Simulation summary

| compound | space group | system | experiment | method | remark | total magnetic moment per atom [μB per atom] |
|---|---|---|---|---|---|---|
| Cr2InCl6 | P-31m | (11-20) surface, film 12.4 angstroms in thickness | - | r2SCAN meta-GGA | - | 0.8 |
| KReCl6 | Fm-3m | - | - | DFT-LDA | - | 0.2 |
| Hf6VZn5 | Cmmm | (010) surface, film 13.9 angstroms in thickness | - | DFT (PBEsol) | - | 0.0 |
| Sc6MnZnN2 | R32 | - | - | r2SCAN meta-GGA | - | 0.4 |
| FeCo2Ni | P4mm | - | - | BEEF-vdW | - | 1.6 |
| V3CrSe8 | R-3m | sheet, 1 layer | - | r²SCAN+rVV10 | - | 0.5 |
| Co2CuPtNi3 | P-1 | - | - | r2SCAN meta-GGA | - | 0.9 |
| V2Pd3 | I4/mmm | (110) surface, film 7.6 angstroms in thickness | - | DFT (PBEsol) | - | 0.3 |
| CoNiCu3 | - | (11-20)-oriented film, t ≈ 7 Å, outermost Co atoms replaced with Ir | - | HSE06 hybrid DFT | - | 0.5 |
| WCo2Ni | I-4m2 | - | - | HSE12s | - | 0.9 |
| Pd2Ni | Immm | (110) surface, film 10.8 angstroms in thickness | - | DFT (PBEsol) | - | 0.5 |
| CuMnNiGeO6 | R3 | - | - | DFT (PBEsol) | not the ground state | 0.4 |
| PdNi5 | P-3m1 | (10-10) surface, film 4.4 angstroms in thickness | - | r²SCAN+rVV10 | - | 0.8 |
| Ti2RhNiSb2 | R3m | (11-20) surface, film 10.5 angstroms in thickness | - | DFT-LDA | - | 0.1 |
| CoPtNi2 | I-4m2 | - | - | DFT-LDA | - | 0.8 |
| MnCoCdSi | P4mm | (110) surface, film 5.8 angstroms in thickness | - | DFT-LDA | - | 0.8 |
| monoclinic CoGeO3 | - | - | - | r2SCAN meta-GGA | doubtful: the cell isn't fully relaxed | 0.6 |
| Hf2MoO6 | C2/m | - | - | DFT-LDA | - | 0.2 |
| MoCr3Rh4 | I4/mmm | (100) surface, film 9.3 angstroms in thickness | - | WC | not the ground state; doubtful | 0.3 |
| Sc2CrF8 | C2/m | - | - | r2SCAN meta-GGA | - | 0.4 |
| HfMn2 | P63/mmc | (10-10) surface, film 12.6 angstroms in thickness | - | r2SCAN meta-GGA | doubtful: the cell isn't fully relaxed | 0.8 |
| Rh4Co | I4/m | (110) surface, film 8.3 angstroms in thickness | - | r2SCAN meta-GGA | - | 1.1 |
| Ti4IrCo | P4/mmm | - | - | r2SCAN meta-GGA | - | 0.1 |
| CsEuS2 | R-3m | (11-20) surface, 4.1 Å film | - | SCAN+rVV10 | - | 1.5 |
| MnPd2Ga | I4/mmm | (100) surface, film 7.9 angstroms in thickness | - | r2SCAN meta-GGA | - | 1.2 |
| Gd3CuO6 | P-1 | (110) surface, 5.9 Å film | - | DFT (PBEsol) | - | 2.1 |
| Ag4CuNi4 | C2/m | - | - | r2SCAN meta-GGA | - | 0.3 |
| Hf8Co4Cu3Rh | I4/mmm | - | - | DFT (PBEsol) | - | 0.1 |
| CeCoGe | P4/nmm | - | - | PBEsol+SOC | - | 0.4 |
| RbGeVCl6 | P312 | - | - | HLE16 | - | 0.2 |
| Fe | P6/mmm | - | Fe (Im-3m): saturation moment per atom = 2.219 μB (0 K) | DFT-LDA | - | 0.3 |
| Hf2VTe6 | C2/m | 2D slab, 2 ML | - | r2SCAN meta-GGA | - | 0.2 |